When LiLaO₂ (space group Pca2₁, No. 29) is calculated with r2SCAN meta-GGA, the net magnetic moment is 0.00 μB/atom.